compound & symmetry & functional & enthalpy of formation [eV atom⁻¹] \\
\hline
orthorhombic rubidium lithium lead iodide (Rb$_{2}$LiPbI$_{5}$) & Cmc2$_{1}$ & r2SCAN+rVV10 & -1.32 \\
cubic SrPt$_{4}$Tl intermetallic & F$\bar{4}$3m & r2SCAN meta-GGA & -0.63 \\
Ir2MnGa & P4/mmm & r2SCAN meta-GGA & -0.47 \\
orthorhombic La$_{3}$PdAg$_{2}$ intermetallic & Cmmm & r2SCAN meta-GGA & -0.43 \\
TaNbP & Pnma & r2SCAN meta-GGA & -0.82 \\
RbKCuCl4 & P21/m & r2SCAN+U+rVV10 & -1.59 \\
tetragonal cesium gallium iodide (Cs$_{4}$GaI$_{5}$) & I4 & r2SCAN+rVV10 & -1.44 \\
AuScAs2O7 & C2 & r2SCAN meta-GGA & -1.65 \\
tetragonal V$_{2}$CrCo intermetallic & P4/mmm & r2SCAN meta-GGA & -0.08 \\
monoclinic C$_{13}$H$_{11}$N$_{3}$O$_{7}$ & P2$_{1}$ & r2SCAN+rVV10 & -0.26 \\
triclinic strontium hafnium oxide (SrHf$_{15}$O$_{31}$) & P1 & r2SCAN meta-GGA & -3.72 \\
orthorhombic cerium gallium niobium nitride (Ce$_{2}$GaNbN$_{5}$) & Cmc2$_{1}$ & r2SCAN meta-GGA & -1.27 \\
Ca2ScMn6Si6 & I4/mmm & r2SCAN meta-GGA & -0.49 \\
rhombohedral rubidium bismuth telluride (RbBiTe$_{2}$) & R$\bar{3}$m & r2SCAN+rVV10 & -0.73 \\
monoclinic C$_{8}$H$_{7}$Cl$_{2}$NO & P2$_{1}$/c & r2SCAN+rVV10 & -0.21 \\
tetragonal lanthanum magnesium germanide (LaMg$_{2}$Ge$_{2}$) & P4/mmm & r2SCAN meta-GGA & -0.63 \\